Computed values

wurtzite AlN, yttrium dopant on an aluminum site paired with a vacancy on the nitrogen sublattice, charge +2, spin 1/2, about Cs symmetry, nucleus: Al with 3 N at 1.82 to 1.85 Å, with the most spin, mean of 2 alike; DD-PBE0 on HSE06 geometries (remark: the isotropic part lacks core polarization); isotropic ²⁷Al hyperfine coupling a 63.3 MHz; axial ²⁷Al hyperfine coupling b (A∥ = a + 2b) 14.4 MHz